First-principles data

compound & theory & remark & result \\
\hline
GaAs/Si₀.₀₃₁₂₅Ge₀.₉₀₆₂₅Sn₀.₀₆₂₅ heterojunction, pseudomorphic on Ge(110) & HSE06+SOC & - & hole barrier from the first layer into the second -0.685 eV; calculated first layer's gap 1.306 eV; calculated second layer's gap 0.537 eV \\
monolayer HfS2 on Mo(100) & r²SCAN+rVV10 & the sheet didn't stay whole & unrelaxed work of separation 2.725 J/m²; spacing 1.596 Å; work function of the contact 3.889 eV; change of vacuum level on adding the sheet 1.197 eV \\
ScPt₃(100) (Pm3̄m) on InGaSb₂(001) (P4̄m2) [zincblende (100)] & r²SCAN+rVV10 & - & shortest distance across 2.54 Å; interface dipole 1.03 eV \\
ZnO/Mg0.3125Zn0.6875O on ZnO(10−10) & HSE06+SOC & this method failed a lab check: barrier for holes & hole barrier from the first layer into the second 0.304 eV \\
crystalline WN in contact with HfO₂, with 4.5 O/nm² at the interface & r²SCAN with HSE06 band edges & a learned potential made the glass; doubtful & hole barrier 3.352 eV \\
Nb₃Si(110) (P4₂/n) on LaAlO₃(110) (Pm3̄m) & r²SCAN+rVV10 & - & shortest distance across 2.07 Å; interface dipole 0.93 eV \\
LaOF(001) (P4/nmm) on HfN(100) (Fm3̄m) & r²SCAN+rVV10 & this method missed its lab check & static permittivity of the film's bulk crystal along the normal 10.7; electronic permittivity of the film's bulk crystal along the normal 3.15 \\
Ta(110) on MoO2(010) (tugarinovite structure) & r²SCAN+rVV10 & - & spacing 1.10 Å \\